compound, case, functional, remark, result
amorphous Ga2O3, "O atom (bonded to 3 Ga; 3.22 Å from the defect) at an O vacancy (charge +2; the missing O was bonded to 3 Ga; nearest metals Ga at 1.9 Å, Ga at 2.2 Å, Ga at 2.9 Å, Ga at 3.0 Å and Ga at 3.2 Å)", DFT (r2SCAN), such values missed their lab check; a learned potential made the glass; includes a lasting rearrangement of the glass, quadrupole coupling C_Q of ¹⁷O 6.21 MHz; field-gradient asymmetry η 0.34
In-Ga-O in the amorphous phase (In:Ga at. ratio 1:1), "O atom (bonded to 1 In and 2 Ga; 3.51 Å from the defect) at an O vacancy with one H 3.3 Å away (charge -1; as H on metal; the missing O was bonded to 1 In and 2 Ga; the metals nearest to the vacant site are In at 1.5 Å, Ga at 1.7 Å, Ga at 2.7 Å, Ga at 3.5 Å and In at 3.7 Å)", DFT (r2SCAN), "such values missed their lab check; a learned potential made the glass; metals trap two of the electrons, and in HSE06 such forms are almost never as stable as charge +1", quadrupole coupling C_Q of ¹⁷O 4.57 MHz; field-gradient asymmetry η 0.62
amorphous In-Ga-Zn oxide (In:Ga:Zn = 2:1:3), "O atom (bonded to 1 In, 1 Ga and 2 Zn; 3.45 Å from the defect) at an O vacancy (charge +2; the missing O was bonded to 2 In and 1 Zn; nearest metals Zn at 2.3 Å, In at 2.3 Å, In at 2.8 Å, In at 3.1 Å and In at 3.2 Å)", DFT (r2SCAN), such values missed their lab check; a learned potential made the glass, quadrupole coupling C_Q of ¹⁷O 1.94 MHz; field-gradient asymmetry η 0.24
amorphous In-Ga-Zn-O (In:Ga:Zn = 2:1:2), "O atom (bonded to 2 In and 2 Zn; 3.59 Å from the defect) at an O vacancy holding one H (charge +1; as H on metal; the missing O was bonded to 3 In and 1 Zn; nearest metals In at 1.8 Å, Zn at 2.0 Å, In at 2.2 Å, Ga at 3.5 Å and Zn at 3.7 Å)", HSE06 on r2SCAN geometries, such values missed their lab check; a learned potential made the glass; includes a lasting rearrangement of the glass, quadrupole coupling C_Q of ¹⁷O 2.21 MHz
In-Zn-O in the amorphous phase (In:Zn at. ratio 1:1), "O atom (bonded to 3 In and 1 Zn at 2.06 to 2.22 Å), non-defective cell, melt-quench realization 6", LAK on r2SCAN geometries, such values missed their lab check; a learned potential made the glass, quadrupole coupling C_Q of ¹⁷O -1.34 MHz
amorphous In-Ga-Zn oxide (In:Ga:Zn = 1:2:1), "O atom (bonded to 1 In and 3 Ga; 2.96 Å from the defect) at interstitial H (charge -1; as H on metal; nearest metals In at 1.7 Å, Ga at 1.8 Å, Ga at 2.5 Å, Zn at 3.1 Å and Ga at 3.4 Å)", DFT (r2SCAN), such values missed their lab check; a learned potential made the glass; usually not the lowest form at this charge; includes a lasting rearrangement of the glass, quadrupole coupling C_Q of ¹⁷O -2.25 MHz; field-gradient asymmetry η 0.65
amorphous In-Ga-Zn-O (In:Ga:Zn = 2:3:1), "O atom (bonded to 3 In and 1 Ga; 2.48 Å from the defect) at interstitial H (charge -1; as H on metal; nearest metals Ga at 1.7 Å, In at 2.2 Å, Ga at 2.8 Å, Zn at 2.9 Å and In at 3.0 Å)", DFT (r2SCAN), "such values missed their lab check; a learned potential made the glass; usually not the lowest form at this charge; includes a lasting rearrangement of the glass; the sign means little, as η is near 1", quadrupole coupling C_Q of ¹⁷O -2.19 MHz; field-gradient asymmetry η 0.90
amorphous In-Ga-Zn oxide (In:Ga:Zn = 3:1:1), "O atom (bonded to 1 In and 3 Zn; 3.70 Å from the defect) at interstitial H (charge +1; as a hydroxyl; nearest metals Zn at 2.4 Å, Zn at 2.4 Å, In at 2.7 Å, In at 2.9 Å and Ga at 3.0 Å)", DFT (r2SCAN), such values missed their lab check; a learned potential made the glass, quadrupole coupling C_Q of ¹⁷O -1.49 MHz; field-gradient asymmetry η 0.80
amorphous In-Ga-Zn-O (In:Ga:Zn = 1:4:1), "O atom (bonded to 3 Ga; 3.26 Å from the defect) at an O vacancy (charge 0; the missing O was bonded to 1 In, 1 Ga and 1 Zn; nearest metals Ga at 1.5 Å, In at 1.8 Å, Zn at 2.5 Å, Ga at 3.3 Å and Ga at 3.5 Å)", HSE06 on r2SCAN geometries, such values missed their lab check; a learned potential made the glass, quadrupole coupling C_Q of ¹⁷O 4.41 MHz
Ga-Zn-O in the amorphous phase (Ga:Zn at. ratio 1:1), "O atom (bonded to 2 Ga and 1 Zn; 2.87 Å from the defect) at an O vacancy (charge +2; the missing O was bonded to 2 Ga and 1 Zn; nearest metals Ga at 3.0 Å, Zn at 3.0 Å, Ga at 3.0 Å, Ga at 3.0 Å and Ga at 3.7 Å)", DFT (r2SCAN), such values missed their lab check; a learned potential made the glass; includes a lasting rearrangement of the glass, quadrupole coupling C_Q of ¹⁷O 3.97 MHz; field-gradient asymmetry η 0.84
In-Ga-O in the amorphous phase (In:Ga at. ratio 1:5), "O atom (bonded to 3 Ga; 3.20 Å from the defect) at an O vacancy with one H 3.0 Å away (charge -1; as H on metal; the missing O was bonded to 3 Ga; the metals nearest to the vacant site are Ga at 1.4 Å, Ga at 1.7 Å, Ga at 2.2 Å, Ga at 3.5 Å and Ga at 3.5 Å)", HSE06 on r2SCAN geometries, "such values missed their lab check; a learned potential made the glass; metals trap two of the electrons, and in HSE06 such forms are almost never as stable as charge +1; includes a lasting rearrangement of the glass", quadrupole coupling C_Q of ¹⁷O 4.56 MHz
amorphous InGaZnO4 (cooled at 3 K/ps), "O atom (bonded to 3 In and 1 Ga; 3.03 Å from the defect) at an O vacancy holding one H (charge -1; as H on metal; the missing O was bonded to 1 In, 1 Ga and 1 Zn; nearest metals Ga at 1.6 Å, In at 1.9 Å, Zn at 1.9 Å, Ga at 3.2 Å and In at 3.5 Å)", HSE06 on r2SCAN geometries, "such values missed their lab check; a learned potential made the glass; metals trap two of the electrons, and in HSE06 such forms are almost never as stable as charge +1; includes a lasting rearrangement of the glass", quadrupole coupling C_Q of ¹⁷O 3.47 MHz